Calculated properties

At the PBE level, Pd₂TeSe₃ in #4 (-0.75% biaxial strain in the (010) plane) shows a density of states within about 0.4 eV of the Fermi level of 0.565 states/eV per atom.

According to r2SCAN, ZrO₂ in #152 has a calculated band gap of 5.11 eV. Measurements on ZrO2 (phase not stated) find a band gap of 5.8 eV (gate oxide).

At the PET-OMat-S (machine-learned potential) level, Ga₂Cu₂S₃Se in #5 shows a formation energy of -0.55 eV/atom.

At the PBEsol level, AgLi₃F₄ in #166 (remark: doubtful) shows a hole mass (harmonic mean over directions) of 3.008 m_e.

At the r2SCAN level, Sc₂YN₃ in #164 shows an elastic Debye temperature of 775.9 K.

According to vdW-DF-cx, Ga3P2N in Cmc21 (+1.6% uniaxial strain along [001]) has a mean electron effective mass of 0.11 m_e.

According to LDA, NbScSr₂O₆ in #38 has a formation energy of -3.49 eV/atom.

According to PBEsol, ZrHf in #187 has a density of states within about 0.2 eV of the Fermi level of 0.908 states/eV per atom and a mean Fermi velocity of 3.290 10⁵ m/s.